Simulation summary

Crystal	Symmetry	System	Theory	Work function [eV]
Mo2NiP	P21/m	(012) surface, no spin	r²SCAN	4.70
MoSiB	Cmcm	(150) surface plane	r²SCAN	4.58
ScHf₄TaGe₄ (scandium hafnium tantalum germanide)	P4/m	(210) surface plane	r²SCAN	3.84
Fe3GeTe2	P63/mmc	(0001) surface	r2SCAN+rVV10	4.63
YTiSi (yttrium titanium silicide)	P4/nmm	(001) surface plane	r2SCAN+rVV10	3.00
Hf₃OsCu₂ intermetallic	P4/mmm	(113) surface plane	r²SCAN	3.45
Nb₂Si (niobium silicide)	I4/mcm	(332) surface plane	r²SCAN	4.19
Ni₃Pt₄Ga intermetallic	I4/mmm	(116) surface plane	LDA	5.38